Computed values

interstitial H near the interface of SiO2 on the polar faces of 4H-SiC, 4.6 Å into the 4H-SiC from interface 1, the Si face, (0001), of 4H-SiC against SiO2, bonded to 1 C + 1 Si at charge +1, bonded to 3 Si at charge -1; TASK (remark: one site in one model; its depth differs with its charge; the same calculation in HSE06 missed its lab check); effective U for charge state 0: -1.14 eV
O vacancy near the interface of monoclinic HfO2(001) on amorphous SiO2, interface 2 + 1.7 Å into m-HfO2, 3 hafnium neighbours; hybrid DFT (HSE06) (remark: one site in one model; not converged with the cell's size; this method missed its lab check); effective U for charge state +1: 0.02 eV
near-interface oxygen vacancy in a-HfO2/a-Al2O3, 4.2 Å deep in the a-Al2O3 layer measured from interface 2, bonded to 3 Al; hybrid DFT (HSE06) (remark: one site in one model; a nearby site is lower; a lower state of another sort isn't counted; a lower structure may be missing; this method missed its lab check); effective U for charge state +1: -1.21 eV
near-interface oxygen vacancy in a-HfO2/a-InGa3Zn2O8, site in the amorphous InGa3Zn2O8 film, 6.3 Å off interface 1, bonds to 2 gallium and 1 indium; hybrid DFT (HSE06) (remark: one site in one model; a nearby site is lower; a lower state of another sort isn't counted; a lower structure may be missing; this method missed its lab check); effective U for charge state +1: -1.41 eV
interstitially incorporated O2 molecule in underdense amorphous InGaZnO4 (density 5.24 g cm⁻³), mean across sites adjacent to voids; HISS (remark: a learned potential made the glass; not checked against measurements, and a related check on crystals missed); effective U of the defect: 0.02 eV
an N vacancy near the interface of Si4O5N2 on Si(001), 1.7 Å into the amorphous Si4O5N2 from interface 1, at a site bonded to 3 Si; DFT (r2SCAN) (remark: one site in one model; a lower state of another sort isn't counted; not converged with the cell's size; the same calculation in HSE06 missed its lab check); effective U for charge state 0: -0.84 eV
O_i in a-In-Zn-O (In:Zn = 5:1), where, in charge state 0, a peroxide bond joins an O lying 2.11 and 2.27 Å from two In atoms to an O lying 2.15 Å from Zn and 2.23 and 2.23 Å from two In atoms; HSE06 (relaxed in HSE06) (remark: a learned potential made the glass; not checked against measurements, and a related check on crystals missed; one site in one model); effective U of the defect: -0.94 eV
O_i in amorphous Ga2O3, average over sites; HSE06 (relaxed in HSE06) (remark: a learned potential made the glass; not checked against measurements, and a related check on crystals missed); effective U of the defect: -0.79 eV